DFT results

freestanding (210)-oriented antipolar Pbca ZrO2 thin film with a thickness of 3 cation layers, Miller indices referred to a 10.1 × 5.3 × 5.1 Å cell, clean surface; r2SCAN+rVV10 (remark: not checked against measurements; it may have no barrier to the lower form; only metastable; the k-mesh can miss a band edge); electron affinity Eea of the termination with the higher vacuum energy, using the bulk conduction band edge: 1.91 eV; bulk-referenced electron affinity (lower-vacuum-level side): 1.65 eV
a free-standing (211) film of 2 cation layers cut from antipolar orthorhombic (Pbca) Hf0.5Zr0.5O2, indexed on a 10.0 × 5.2 × 5.1 Å cell, Hf and Zr in alternate planes, bare; r2SCAN+rVV10 (remark: not checked against measurements; it may have no barrier to the lower form; only metastable; the k-mesh can miss a band edge); electron affinity Eea of the termination with the higher vacuum energy, using the bulk conduction band edge: 2.91 eV; bulk-referenced electron affinity (lower-vacuum-level side): 2.87 eV
unsupported (010) nanosheet comprising 8 cationic layers of orthorhombic Pbcn-HfO2, Miller indices referred to a 4.9 × 5.7 × 5.2 Å cell, clean surface; r2SCAN+rVV10 (remark: not checked against measurements; the k-mesh can miss a band edge); electron affinity from the bulk CBM, averaged over both surfaces: 2.43 eV
free-standing TiO2 in the rutile structure (P42/mnm, (001) slab, thickness = 10 cation layers), (2×2) cell, NH-for-O substitution at a coverage of 4 per 84 Å² on each side; one-shot HSE06 on r2SCAN+rVV10 orbitals and geometries (remark: not checked against measurements; sensitive to the arrangement of H; one-shot gaps come out too wide in this compound; the k-mesh can miss a band edge); electron affinity from the bulk CBM, averaged over both surfaces: 2.50 eV